Relaxed structures from a DFT study of Au on Si's site near the interface of pseudomorphic Si0.75Ge0.25 on Si(001)

They can include metastable forms and reference structures, such as a clean host or a free molecule. Learned potentials proposed many of the starting structures, and made any amorphous part.

A periodic cell (AuGe30Si209, net moment 1 μB), relaxed in HSE06:
240
Lattice="12.174 0 0 0 12.174 0 0 0 32.9198" pbc="T T T"
Si 7.913 0.597 0.684
Si 11.561 1.854 0.691
Si 3.037 3.03 0.71
Si 6.678 4.287 0.687
Ge 10.341 5.474 0.712
Si 1.828 6.683 0.706
Si 5.467 7.925 0.703
Ge 9.117 9.133 0.71
Ge 0.627 10.306 0.689
Si 4.269 11.563 0.714
Ge 0.012 0.026 2.087
Si 3.66 1.215 2.079
Ge 7.31 2.444 2.081
Si 10.968 3.633 2.104
Si 2.406 4.85 2.058
Si 6.107 6.111 2.053
Si 9.751 7.311 2.119
Si 1.231 8.478 2.108
Si 4.857 9.739 2.086
Si 8.469 10.98 2.086
Ge 4.248 5.501 3.437
Si 7.911 6.716 3.437
Si 1.865 0.614 3.466
Si 5.469 1.799 3.461
Si 9.163 3.033 3.477
Si 0.601 4.28 3.458
Si 11.581 7.898 3.476
Si 3.04 9.14 3.465
Si 6.668 10.357 3.462
Ge 10.304 11.572 3.498
Si 6.089 0.008 4.841
Si 3.612 7.325 4.841
Si 7.298 8.524 4.791
Si 10.976 9.714 4.83
Si 2.469 10.98 4.824
Si 9.72 1.251 4.897
Ge 1.209 2.44 4.867
Ge 4.87 3.631 4.878
Ge 8.534 4.885 4.854
Si 0.006 6.083 4.857
Si 7.886 0.651 6.227
Si 1.823 6.691 6.225
Ge 5.481 7.892 6.207
Ge 9.137 9.09 6.208
Ge 0.622 10.378 6.225
Si 4.262 11.626 6.202
Si 11.534 1.835 6.273
Si 3.028 3.059 6.284
Si 6.709 4.261 6.266
Si 10.385 5.474 6.254
Si 0.002 0.041 7.647
Si 3.653 1.237 7.619
Si 7.305 2.451 7.625
Si 10.962 3.662 7.639
Si 2.431 4.889 7.623
Si 6.084 6.061 7.629
Si 9.725 7.256 7.624
Si 1.211 8.508 7.584
Ge 4.886 9.797 7.603
Ge 8.545 10.991 7.622
Si 1.834 0.645 8.994
Si 5.47 1.872 8.977
Si 9.131 3.043 8.997
Si 0.617 4.281 9.001
Si 4.263 5.458 8.989
Si 7.907 6.658 8.98
Ge 11.558 7.929 9.008
Ge 3.007 9.157 9.005
Si 6.715 10.368 9.008
Si 10.383 11.595 9.036
Ge 6.108 0.046 10.372
Si 9.74 1.238 10.38
Si 1.258 2.473 10.361
Si 4.867 3.663 10.384
Si 8.497 4.854 10.357
Si 0.034 6.089 10.389
Ge 3.663 7.281 10.412
Ge 7.32 8.514 10.386
Si 10.957 9.777 10.418
Si 2.375 11.002 10.377
Si 6.696 4.267 11.746
Ge 10.33 5.527 11.742
Si 7.942 0.653 11.775
Ge 11.603 1.833 11.764
Si 3.046 3.076 11.763
Si 1.813 6.69 11.8
Si 5.5 7.886 11.804
Si 9.144 9.176 11.788
Si 0.608 10.36 11.776
Ge 4.218 11.593 11.768
Si 3.608 1.262 13.149
Si 7.327 2.472 13.128
Si 1.243 8.541 13.132
Si 8.504 10.997 13.131
Ge 10.978 3.703 13.214
Si 2.458 4.888 13.161
Si 6.119 6.071 13.15
Si 9.718 7.354 13.154
Ge 4.867 9.723 13.196
Si 0.008 12.155 13.166
Si 1.827 0.59 14.52
Ge 5.481 1.832 14.527
Si 9.094 3.102 14.543
Si 4.296 5.471 14.514
Si 7.923 6.715 14.526
Ge 11.569 7.982 14.537
Si 6.728 10.369 14.549
Si 10.316 11.599 14.482
Si 0.679 4.32 14.579
Si 3.008 9.117 14.575
Ge 9.704 1.244 15.908
Ge 1.231 2.435 15.93
Si 4.889 3.683 15.926
Si 8.533 4.915 15.918
Si 3.712 7.291 15.887
Si 7.331 8.535 15.892
Si 10.896 9.835 15.884
Si 2.387 10.95 15.92
Si 6.069 12.148 15.93
Ge 0.073 6.17 16.03
Si 0.498 10.446 17.243
Si 7.868 0.6 17.303
Si 11.533 1.883 17.313
Si 3.103 3.014 17.301
Si 6.716 4.276 17.282
Si 10.338 5.513 17.319
Si 5.524 7.902 17.252
Si 9.127 9.156 17.272
Si 4.233 11.524 17.272
Si 2.039 6.674 17.384
Si 12.129 0.054 18.637
Si 3.667 1.176 18.647
Si 7.297 2.44 18.648
Si 6.093 6.083 18.645
Au 1.187 8.577 18.582
Si 4.888 9.701 18.619
Si 8.506 10.958 18.649
Si 10.938 3.691 18.669
Si 2.487 4.807 18.687
Si 9.716 7.341 18.654
Si 1.815 0.581 19.983
Si 5.483 1.801 20.01
Si 9.12 3.042 20.016
Si 0.611 4.263 20.012
Si 4.303 5.432 20.034
Si 7.904 6.696 20.015
Si 11.507 7.947 20.038
Si 3.119 8.979 19.975
Si 6.693 10.327 20.009
Si 10.329 11.571 20.008
Si 2.396 10.865 21.282
Si 9.72 1.212 21.373
Si 1.214 2.413 21.358
Si 4.889 3.612 21.388
Si 8.52 4.869 21.372
Si 12.172 6.105 21.354
Si 3.689 7.238 21.404
Si 7.294 8.51 21.379
Si 10.912 9.752 21.388
Si 6.079 12.146 21.364
Si 7.9 0.589 22.734
Si 11.559 1.811 22.723
Si 3.036 3.023 22.723
Si 6.706 4.242 22.743
Si 10.353 5.468 22.726
Si 1.821 6.68 22.728
Si 0.598 10.323 22.711
Si 4.229 11.512 22.681
Si 5.496 7.888 22.758
Si 9.104 9.126 22.752
Si 3.633 1.177 24.06
Si 7.303 2.413 24.096
Si 10.953 3.637 24.087
Si 2.428 4.851 24.085
Si 6.096 6.061 24.108
Si 9.737 7.291 24.088
Si 1.212 8.508 24.085
Si 4.856 9.723 24.083
Si 8.504 10.949 24.107
Si 12.172 12.156 24.076
Si 1.817 0.594 25.442
Si 5.462 1.798 25.431
Si 0.604 4.247 25.449
Si 4.253 5.461 25.447
Si 11.562 7.901 25.448
Si 3.034 9.119 25.447
Si 10.347 11.551 25.447
Si 9.13 3.024 25.452
Si 7.921 6.676 25.459
Si 6.676 10.338 25.455
Si 9.741 1.202 26.813
Si 1.215 2.422 26.806
Si 4.859 3.628 26.797
Si 8.521 4.848 26.815
Si 12.169 6.074 26.809
Si 3.646 7.292 26.803
Si 7.299 8.508 26.806
Si 10.953 9.727 26.809
Si 2.429 10.947 26.806
Si 6.072 12.163 26.812
Si 7.905 0.598 28.165
Si 11.566 1.818 28.173
Si 3.04 3.033 28.167
Si 6.684 4.24 28.162
Si 10.345 5.462 28.172
Si 1.823 6.688 28.166
Si 5.473 7.898 28.161
Si 9.124 9.124 28.167
Si 0.606 10.339 28.167
Si 4.249 11.558 28.173
Si 3.647 1.213 29.535
Si 7.296 2.421 29.53
Si 10.957 3.643 29.539
Si 2.434 4.864 29.525
Si 6.073 6.07 29.52
Si 9.73 7.292 29.522
Si 1.218 8.516 29.527
Si 4.868 9.725 29.52
Si 8.517 10.951 29.529
Si 0.003 12.166 29.528
Si 1.824 0.604 30.895
Si 5.471 1.82 30.9
Si 9.121 3.033 30.889
Si 0.615 4.258 30.891
Si 4.253 5.473 30.895
Si 7.897 6.688 30.876
Si 11.559 7.902 30.874
Si 3.051 9.119 30.887
Si 6.687 10.343 30.884
Si 10.348 11.568 30.883
Si 8.492 4.862 32.233
Si 0.018 6.094 32.242
Si 7.271 8.509 32.236
Si 10.951 9.731 32.216
Si 2.474 10.955 32.239
Si 9.741 1.214 32.257
Si 1.219 2.433 32.255
Si 4.855 3.649 32.262
Si 3.648 7.299 32.264
Si 6.084 12.165 32.256

A periodic cell (AuGe30Si209, net moment 3 μB), relaxed in HSE06:
240
Lattice="12.174 0 0 0 12.174 0 0 0 32.9198" pbc="T T T"
Si 7.915 0.599 0.685
Si 11.564 1.856 0.691
Si 3.037 3.031 0.71
Si 6.679 4.289 0.687
Ge 10.343 5.475 0.713
Si 1.83 6.684 0.707
Si 5.468 7.927 0.705
Ge 9.12 9.136 0.713
Ge 0.63 10.308 0.689
Si 4.27 11.565 0.714
Ge 0.013 0.026 2.086
Si 3.66 1.215 2.078
Ge 7.31 2.445 2.081
Si 10.969 3.633 2.105
Si 2.406 4.85 2.058
Si 6.106 6.111 2.052
Si 9.752 7.31 2.119
Si 1.231 8.478 2.107
Si 4.856 9.739 2.086
Si 8.47 10.98 2.087
Ge 4.248 5.497 3.436
Si 7.911 6.711 3.434
Si 1.866 0.611 3.466
Si 5.469 1.796 3.46
Si 9.164 3.03 3.476
Si 0.603 4.276 3.458
Si 11.582 7.894 3.476
Si 3.04 9.136 3.465
Si 6.669 10.354 3.459
Ge 10.305 11.569 3.497
Si 6.088 0.004 4.838
Si 3.61 7.32 4.84
Si 7.295 8.517 4.786
Si 10.975 9.709 4.827
Si 2.468 10.975 4.822
Si 9.719 1.246 4.895
Ge 1.209 2.435 4.869
Ge 4.869 3.626 4.876
Ge 8.533 4.88 4.853
Si 0.005 6.078 4.856
Si 7.886 0.642 6.222
Si 1.822 6.682 6.224
Ge 5.48 7.884 6.203
Ge 9.135 9.078 6.2
Ge 0.621 10.369 6.222
Si 4.261 11.618 6.199
Si 11.534 1.826 6.271
Si 3.029 3.05 6.285
Si 6.708 4.253 6.263
Si 10.384 5.464 6.252
Si -0.001 0.029 7.644
Si 3.655 1.226 7.618
Si 7.303 2.44 7.62
Si 10.959 3.651 7.639
Si 2.428 4.879 7.624
Si 6.08 6.052 7.624
Si 9.722 7.246 7.619
Si 1.208 8.498 7.582
Ge 4.882 9.788 7.598
Ge 8.54 10.976 7.611
Si 1.834 0.632 8.989
Si 5.475 1.857 8.977
Si 9.127 3.029 8.994
Si 0.613 4.267 9.001
Si 4.262 5.446 8.987
Si 7.903 6.646 8.973
Ge 11.554 7.915 9.003
Ge 3.005 9.145 9.001
Si 6.712 10.356 9.001
Si 10.376 11.574 9.023
Ge 6.114 0.03 10.374
Si 9.729 1.21 10.364
Si 1.255 2.454 10.357
Si 4.868 3.648 10.379
Si 8.487 4.841 10.351
Si 0.027 6.075 10.385
Ge 3.659 7.268 10.409
Ge 7.315 8.502 10.376
Si 10.952 9.763 10.412
Si 2.374 10.989 10.374
Ge 11.59 1.792 11.74
Si 6.691 4.255 11.748
Ge 10.319 5.51 11.735
Si 7.948 0.631 11.784
Si 3.047 3.06 11.754
Si 1.808 6.672 11.793
Si 5.5 7.872 11.797
Si 9.136 9.162 11.78
Si 0.606 10.342 11.769
Ge 4.219 11.579 11.763
Si 3.612 1.249 13.142
Si 7.322 2.455 13.126
Si 2.45 4.865 13.149
Si 9.697 7.34 13.143
Si 1.239 8.524 13.123
Si 8.52 10.973 13.148
Ge 10.952 3.654 13.172
Si 6.104 6.059 13.153
Ge 4.877 9.711 13.187
Si 0.009 12.132 13.164
Si 1.83 0.58 14.51
Ge 5.476 1.829 14.526
Si 9.09 3.076 14.54
Si 0.647 4.249 14.514
Si 4.273 5.472 14.518
Si 7.906 6.704 14.53
Ge 11.555 7.949 14.512
Si 10.343 11.561 14.508
Si 3.014 9.102 14.555
Si 6.73 10.357 14.554
Ge 9.715 1.221 15.911
Ge 1.23 2.416 15.922
Si 4.873 3.682 15.923
Si 8.511 4.891 15.911
Ge 0.013 6.066 15.924
Si 3.666 7.287 15.899
Si 7.312 8.523 15.908
Si 10.935 9.778 15.918
Si 2.435 10.948 15.895
Si 6.082 12.15 15.926
Si 0.586 10.418 17.235
Si 7.877 0.596 17.307
Si 11.551 1.841 17.316
Si 3.082 3.04 17.301
Si 6.696 4.275 17.28
Si 10.322 5.472 17.298
Si 1.882 6.649 17.273
Si 5.482 7.914 17.268
Si 9.128 9.134 17.282
Si 4.251 11.548 17.274
Si 3.666 1.203 18.646
Si 7.296 2.442 18.646
Si 6.079 6.093 18.642
Si 9.725 7.307 18.646
Au 1.219 8.537 18.646
Si 4.879 9.735 18.64
Si 12.172 0.011 18.657
Si 10.941 3.662 18.665
Si 2.445 4.854 18.664
Si 8.52 10.952 18.654
Si 1.833 0.611 20.006
Si 5.48 1.826 20.014
Si 9.12 3.039 20.016
Si 0.604 4.265 20.011
Si 4.263 5.482 20.016
Si 7.899 6.697 20.01
Si 11.511 7.894 20.047
Si 6.699 10.346 20.013
Si 10.348 11.56 20.01
Si 3.101 9.154 20.052
Si 6.088 -0.001 21.372
Si 9.736 1.212 21.371
Si 1.217 2.436 21.367
Si 4.87 3.654 21.373
Si 8.517 4.871 21.37
Si 12.17 6.082 21.381
Si 3.659 7.304 21.381
Si 7.3 8.521 21.375
Si 10.948 9.74 21.379
Si 2.442 10.968 21.38
Si 7.913 0.604 22.735
Si 11.564 1.824 22.728
Si 3.041 3.049 22.73
Si 6.695 4.26 22.735
Si 10.341 5.47 22.738
Si 1.824 6.702 22.732
Si 5.484 7.911 22.744
Si 9.121 9.132 22.742
Si 0.609 10.347 22.728
Si 4.266 11.578 22.742
Si 12.173 -0.001 24.089
Si 3.652 1.228 24.097
Si 7.305 2.433 24.092
Si 10.954 3.645 24.096
Si 2.433 4.874 24.09
Si 6.092 6.083 24.1
Si 9.739 7.302 24.092
Si 1.216 8.525 24.093
Si 4.868 9.742 24.093
Si 8.516 10.958 24.102
Si 1.824 0.613 25.45
Si 5.479 1.83 25.455
Si 9.128 3.037 25.456
Si 0.607 4.263 25.45
Si 4.259 5.479 25.451
Si 7.918 6.692 25.457
Si 11.564 7.913 25.452
Si 3.042 9.134 25.451
Si 6.69 10.348 25.458
Si 10.348 11.566 25.454
Si 6.081 0.002 26.815
Si 9.738 1.216 26.818
Si 1.216 2.438 26.812
Si 4.87 3.655 26.812
Si 8.522 4.864 26.816
Si 12.172 6.087 26.813
Si 3.651 7.307 26.807
Si 7.306 8.52 26.812
Si 10.956 9.74 26.812
Si 2.434 10.961 26.809
Si 7.908 0.608 28.173
Si 11.567 1.83 28.175
Si 3.045 3.046 28.171
Si 6.692 4.259 28.174
Si 10.347 5.474 28.173
Si 1.827 6.699 28.168
Si 5.478 7.91 28.166
Si 9.13 9.133 28.173
Si 0.61 10.35 28.169
Si 4.256 11.568 28.174
Si 0.005 0.002 29.529
Si 3.651 1.222 29.535
Si 7.298 2.432 29.535
Si 10.957 3.653 29.54
Si 2.437 4.874 29.528
Si 6.078 6.085 29.529
Si 9.733 7.301 29.526
Si 1.221 8.525 29.529
Si 4.872 9.736 29.523
Si 8.52 10.959 29.534
Si 1.827 0.61 30.894
Si 5.473 1.827 30.902
Si 9.124 3.039 30.893
Si 0.617 4.265 30.892
Si 4.255 5.48 30.898
Si 7.902 6.697 30.883
Si 11.564 7.908 30.876
Si 3.054 9.125 30.888
Si 6.69 10.349 30.888
Si 10.351 11.574 30.885
Si 8.494 4.867 32.236
Si 0.02 6.098 32.244
Si 7.274 8.515 32.241
Si 10.953 9.736 32.218
Si 2.475 10.961 32.238
Si 9.743 1.219 32.258
Si 1.22 2.438 32.254
Si 4.855 3.654 32.263
Si 3.649 7.305 32.266
Si 6.086 12.171 32.258

A periodic cell (AuGe30Si209, charge -1), relaxed in HSE06:
240
Lattice="12.174 0 0 0 12.174 0 0 0 32.9198" pbc="T T T"
Si 7.913 0.598 0.685
Si 11.561 1.855 0.693
Si 3.037 3.03 0.712
Si 6.677 4.288 0.688
Ge 10.341 5.475 0.713
Si 1.828 6.683 0.707
Si 5.467 7.926 0.704
Ge 9.118 9.134 0.711
Ge 0.627 10.306 0.689
Si 4.268 11.563 0.714
Ge 0.012 0.025 2.086
Si 3.66 1.214 2.079
Ge 7.31 2.444 2.081
Si 10.968 3.634 2.104
Si 2.405 4.85 2.058
Si 6.106 6.111 2.052
Si 9.751 7.311 2.119
Si 1.231 8.478 2.107
Si 4.856 9.738 2.086
Si 8.47 10.979 2.086
Ge 4.248 5.5 3.436
Si 7.911 6.714 3.434
Si 1.866 0.611 3.465
Si 5.469 1.797 3.459
Si 9.164 3.032 3.476
Si 0.601 4.279 3.457
Si 11.582 7.896 3.475
Si 3.039 9.138 3.465
Si 6.669 10.355 3.459
Ge 10.304 11.57 3.497
Si 6.089 0.005 4.837
Si 3.612 7.323 4.84
Si 7.297 8.521 4.787
Si 10.976 9.711 4.828
Si 2.468 10.977 4.822
Si 9.72 1.248 4.893
Ge 1.21 2.438 4.864
Ge 4.87 3.628 4.875
Ge 8.535 4.883 4.851
Si 0.007 6.081 4.855
Si 7.887 0.646 6.22
Si 10.387 5.469 6.25
Si 1.824 6.688 6.224
Ge 5.482 7.89 6.204
Ge 9.137 9.083 6.203
Ge 0.622 10.372 6.223
Si 4.262 11.622 6.198
Si 11.536 1.829 6.268
Si 3.027 3.056 6.28
Si 6.71 4.258 6.26
Si 0.001 0.034 7.644
Si 3.652 1.233 7.612
Si 7.306 2.446 7.615
Si 10.966 3.655 7.632
Si 2.433 4.885 7.621
Si 6.085 6.057 7.622
Si 9.726 7.25 7.619
Si 1.211 8.503 7.584
Ge 4.884 9.793 7.6
Ge 8.543 10.984 7.614
Si 1.835 0.638 8.987
Si 5.47 1.869 8.966
Si 9.135 3.032 8.984
Si 0.618 4.275 8.997
Si 4.266 5.453 8.985
Si 7.908 6.65 8.973
Ge 11.557 7.921 9.006
Ge 3.008 9.151 9.004
Si 6.714 10.365 9.001
Si 10.379 11.585 9.028
Si 8.503 4.84 10.342
Ge 6.107 0.047 10.362
Si 9.736 1.226 10.369
Si 1.258 2.463 10.353
Si 4.872 3.656 10.375
Si 0.033 6.08 10.386
Ge 3.665 7.273 10.411
Ge 7.321 8.508 10.373
Si 10.955 9.771 10.414
Si 2.376 10.998 10.375
Ge 11.598 1.816 11.747
Si 3.05 3.067 11.749
Si 6.709 4.251 11.734
Ge 10.325 5.514 11.736
Si 7.936 0.652 11.769
Si 1.814 6.679 11.795
Si 5.508 7.878 11.795
Si 9.138 9.17 11.781
Si 0.608 10.353 11.771
Ge 4.223 11.592 11.761
Si 3.61 1.259 13.142
Si 7.327 2.465 13.138
Si 2.457 4.869 13.149
Si 6.137 6.054 13.129
Si 9.709 7.345 13.142
Si 1.242 8.533 13.122
Si 8.495 10.995 13.12
Ge 10.973 3.679 13.196
Ge 4.879 9.721 13.18
Si 0.009 12.151 13.159
Si 1.834 0.584 14.512
Ge 5.477 1.822 14.537
Si 4.318 5.449 14.476
Si 7.92 6.711 14.53
Ge 11.558 7.964 14.516
Si 3.023 9.11 14.547
Si 10.306 11.6 14.462
Si 9.099 3.098 14.553
Si 0.666 4.294 14.553
Si 6.731 10.362 14.553
Si 3.743 7.267 15.821
Si 10.878 9.83 15.845
Ge 9.709 1.234 15.914
Ge 1.233 2.426 15.927
Si 4.888 3.682 15.927
Si 8.547 4.921 15.93
Si 7.328 8.53 15.909
Si 2.379 10.934 15.895
Si 6.057 12.132 15.942
Ge 0.09 6.142 15.98
Si 0.504 10.336 17.182
Si 7.865 0.592 17.307
Si 11.551 1.839 17.326
Si 3.088 3.051 17.311
Si 6.718 4.282 17.283
Si 10.369 5.524 17.322
Si 2.034 6.772 17.273
Si 5.5 7.906 17.253
Si 9.139 9.147 17.276
Si 4.208 11.508 17.282
Si 3.652 1.186 18.64
Si 7.297 2.441 18.648
Si 2.473 4.904 18.64
Si 6.104 6.097 18.649
Au 1.187 8.549 18.621
Si 12.149 12.135 18.614
Si 10.956 3.681 18.662
Si 9.792 7.366 18.685
Si 4.811 9.673 18.655
Si 8.495 10.945 18.657
Si 1.808 0.563 19.983
Si 5.474 1.804 20.006
Si 9.127 3.05 20.011
Si 0.623 4.304 19.999
Si 4.292 5.459 20.026
Si 7.935 6.714 20.005
Si 6.66 10.318 20.002
Si 10.33 11.559 20.01
Si 11.566 8.032 20.114
Si 3.045 8.957 20.067
Si 1.214 2.428 21.334
Si 2.411 10.877 21.33
Si 9.726 1.215 21.364
Si 4.879 3.627 21.374
Si 8.525 4.879 21.369
Si 12.166 6.129 21.373
Si 7.293 8.515 21.384
Si 6.073 12.148 21.364
Si 3.708 7.239 21.454
Si 10.878 9.775 21.453
Si 7.9 0.595 22.727
Si 11.563 1.826 22.715
Si 3.033 3.028 22.717
Si 6.702 4.252 22.733
Si 10.354 5.474 22.734
Si 1.823 6.677 22.749
Si 0.593 10.345 22.737
Si 4.232 11.535 22.707
Si 5.512 7.886 22.784
Si 9.076 9.144 22.788
Si 12.171 0.004 24.089
Si 3.639 1.198 24.075
Si 7.301 2.422 24.089
Si 10.95 3.642 24.091
Si 2.427 4.848 24.095
Si 6.108 6.06 24.124
Si 9.731 7.296 24.098
Si 1.211 8.516 24.094
Si 4.862 9.732 24.095
Si 8.485 10.967 24.129
Si 5.465 1.814 25.439
Si 1.819 0.608 25.451
Si 9.128 3.026 25.453
Si 0.601 4.248 25.455
Si 4.256 5.463 25.452
Si 7.926 6.675 25.477
Si 11.559 7.907 25.454
Si 3.035 9.126 25.452
Si 6.667 10.352 25.477
Si 10.343 11.565 25.453
Si 6.065 0.003 26.826
Si 9.735 1.21 26.822
Si 1.213 2.43 26.818
Si 4.864 3.638 26.808
Si 8.526 4.847 26.826
Si 12.169 6.079 26.812
Si 3.647 7.296 26.805
Si 7.299 8.514 26.814
Si 10.951 9.735 26.811
Si 2.428 10.955 26.81
Si 7.902 0.604 28.174
Si 11.563 1.823 28.179
Si 3.041 3.039 28.174
Si 6.688 4.246 28.172
Si 10.349 5.464 28.179
Si 1.823 6.692 28.168
Si 5.472 7.902 28.166
Si 9.125 9.129 28.172
Si 0.605 10.345 28.169
Si 4.244 11.566 28.182
Si 3.643 1.219 29.543
Si 7.295 2.425 29.539
Si 10.958 3.647 29.547
Si 2.435 4.87 29.529
Si 6.075 6.076 29.526
Si 9.731 7.296 29.524
Si 1.218 8.52 29.527
Si 4.867 9.73 29.522
Si 8.515 10.955 29.534
Si 0.001 12.17 29.532
Si 1.821 0.607 30.9
Si 5.47 1.823 30.905
Si 9.121 3.036 30.895
Si 0.617 4.261 30.895
Si 4.253 5.476 30.899
Si 7.898 6.692 30.88
Si 11.56 7.905 30.875
Si 3.05 9.121 30.888
Si 6.686 10.345 30.887
Si 10.347 11.571 30.886
Si 8.492 4.865 32.236
Si 0.018 6.097 32.244
Si 7.271 8.511 32.239
Si 10.951 9.732 32.217
Si 2.473 10.957 32.24
Si 9.741 1.216 32.26
Si 1.218 2.436 32.259
Si 4.854 3.652 32.265
Si 3.648 7.302 32.265
Si 6.084 12.167 32.258
